* Ga3GeCN3 (space group Pm, monoclinic), 1.5 GPa: r2SCAN longest N–neighbour distance in the first coordination sphere 1.976 Å, relative volume change -0.762 %
* AlBN2 (space group Cm), -1.5% biaxial strain in the (001) plane: r2SCAN+rVV10 longest N–neighbour distance in the first coordination sphere 1.495 Å, lattice strain Δd/d_0 of the (001) planes 0.439 %
* magnesium tantalum nitride Mg3TaN3 (space group Cmcm, orthorhombic), -1% (100) biaxial strain: r2SCAN longest N–neighbour distance in the first coordination sphere 2.340 Å, lattice strain Δd/d_0 of the (100) planes 0.930 %
* wurtzite-derived Mg2SbN3 (space group Cmc2_1, orthorhombic), uniaxial strain ε = -2.4% along [001]: r2SCAN longest N–neighbour distance in the first coordination sphere 2.159 Å, average transverse strain 0.672 %
* gallium aluminum nitride GaAlN2 (space group Pmc2_1, orthorhombic), -3% (001) biaxial strain: r2SCAN longest N–neighbour distance in the first coordination sphere 1.951 Å, lattice strain Δd/d_0 of the (001) planes 1.469 %
* ScIn2AlN4 (space group Cmmm): HSE06 longest N–neighbour distance in the first coordination sphere 2.366 Å
* BN (space group Fmm2), at 1.5 GPa: r2SCAN+rVV10 longest N–neighbour distance in the first coordination sphere 1.443 Å, relative volume change -3.310 %
* In3GaN2As2 (space group Cm, monoclinic), +1% (010) biaxial strain: r2SCAN longest N–neighbour distance in the first coordination sphere 2.264 Å, lattice strain Δd/d_0 of the (010) planes -0.697 %
* cristobalite-type PNO (space group I2_12_12_1, orthorhombic), -3% (010) biaxial strain: r2SCAN longest N–neighbour distance in the first coordination sphere 1.559 Å, lattice strain Δd/d_0 of the (010) planes 0.228 %
* RuNO2F6 (space group Cmmm, orthorhombic), 3 GPa: r2SCAN+D3(BJ) longest N–neighbour distance in the first coordination sphere 1.113 Å, relative volume change -9.994 %
* GeSiN2O (space group Cm, monoclinic), +1% (001) biaxial strain: r2SCAN longest N–neighbour distance in the first coordination sphere 1.845 Å, lattice strain Δd/d_0 of the (001) planes -0.616 %
* hafnium(IV) nitride (Hf3N4) (space group C2/m, monoclinic), -1.5% (001) biaxial strain: r2SCAN longest N–neighbour distance in the first coordination sphere 2.341 Å, lattice strain Δd/d_0 of the (001) planes 0.901 %
* HgCN2 (space group P21/c), -1.2% uniaxial strain along [001]: r2SCAN+rVV10 longest N–neighbour distance in the first coordination sphere 1.280 Å, average transverse strain 0.283 %
* scandium indium aluminum nitride Sc2InAl2N5 (space group C2/m, monoclinic), +2% (001) biaxial strain: r2SCAN longest N–neighbour distance in the first coordination sphere 2.354 Å, lattice strain Δd/d_0 of the (001) planes -1.228 %
* CF5NS2 (space group P-1, triclinic): r2SCAN+D3(BJ) longest N–neighbour distance in the first coordination sphere 1.218 Å
* gallium aluminum nitride Ga2Al3N5 (space group Imm2, orthorhombic): r2SCAN longest N–neighbour distance in the first coordination sphere 1.962 Å
* scandium indium gallium nitride Sc2InGaN4 (space group Amm2, orthorhombic), uniaxial strain ε = -1.2% along [100]: r2SCAN longest N–neighbour distance in the first coordination sphere 2.166 Å, average transverse strain 0.369 %
* NSe (space group C2/c, monoclinic), 2 GPa: r2SCAN+D3(BJ) longest N–neighbour distance in the first coordination sphere 1.791 Å, relative volume change -9.556 %